Formula	Space group	Method	ΔH$_{f}$ [eV atom⁻¹]
intermetallic TiNbRu$_{2}$	P4/mmm, No. 123	DFT (r2SCAN)	-0.5
FePd5S	P4/mmm	DFT (r2SCAN)	-0.2
K₂SrZnBi₂	Pmc2₁, no. 26	r²SCAN+rVV10	-0.6
Mg2Au8In	Immm	DFT (r2SCAN)	-0.3
BaAgBiCl$_{6}$ (barium silver bismuth chloride)	P$\bar{3}$1c, No. 163	r²SCAN+rVV10	-1.6
GdCr2Si2	I4/mmm	DFT (r2SCAN)	-0.5
intermetallic Ba$_{2}$Ga$_{5}$Sn$_{3}$	P$\bar{4}$m2, No. 115	DFT (r2SCAN)	-0.4
intermetallic ScPd$_{4}$Sn	C2/m, No. 12	DFT (r2SCAN)	-0.7